| Formula | Symmetry | System | Method | Remark | Average electron effective mass [m₀] |
|---|---|---|---|---|---|
| ordered GaTe₀.₃₇₅Se₀.₆₂₅ | Cm, No. 8 | - | PBEsol+D3 | - | 0.11 |
| CoRh3As4S4 | R3 | - | HLE17 | - | 0.52 |
| HfPt₂S₂Se₄ | C2/m, No. 12 | freestanding sheet, number of layers: 1 | r2SCAN+D3(BJ) | - | 0.64 |
| CaPb₂O₅ | P1̄, No. 2 | - | DFT (r2SCAN) | - | 0.32 |
| 1T-hafnium(IV) sulfide | - | freestanding sheet, 3 monolayers | r2SCAN+D3(BJ) | - | 0.47 |
| TiCl₂ (titanium(II) chloride) | R3m, No. 160 | - | r2SCAN+D3(BJ) | - | 1.23 |
| BeAg₂SiTe₄ | I4̄, No. 82 | - | WC | doubtful | 0.11 |
| SrZrSbAsO₈ | Cm, No. 8 | - | r2SCAN+rVV10 | - | 0.61 |